compound  space group  theory  mean atomic volume [Å³ per atom]
monoclinic Ba₃LaNp₂O₉  Cm, no. 8  DFT-r2SCAN  17.6
rhombohedral SrPd₂Sb  R3̄m, no. 166  DFT-r2SCAN  23.9
AmB4O7  Pmn21  DFT-r2SCAN  8.5
Ca2AlSi3  Imm2  DFT-r2SCAN  21.0
monoclinic Mg₄Pd₂Sn₅  P2/m, no. 10  DFT-r2SCAN  21.5
MgVZn6  P4/mmm  DFT-r2SCAN  14.8
LiGeF3  R-3  r2SCAN+rVV10  13.6
KCa3(CO3)4  R32  DFT-r2SCAN  13.5